DFT results

| crystal | case | theory | remark | N-H separation at the saddle point for the dissociating bond [Å] | ν_imag of the transition state (magnitude, slab frozen) [cm⁻¹] | net Bader charge on the adsorbate in the activated complex [e] | change in forward activation energy on including zero-point energy [eV] |
|---|---|---|---|---|---|---|---|
| loss of one H atom from adsorbed N2H4 to the Ir(211) surface, leaving NH2NH* and H*, at a NH precoverage of 9.1 per nm² | lateral cell area: 1.09 nm² | rev-vdW-DF2 | the layer rearranges into a higher form than its reference, and a lower one may exist | 1.71 | 626 | -0.03 | -0.26 |
| reaction N2H4* → NH2NH* + H* on Ru(0001) precovered with 2.0 TMM per nm² | 1.02 nm² cell, tmm: trimethylenemethane | rev-vdW-DF2 | - | 1.50 | 1228 | -0.20 | -0.24 |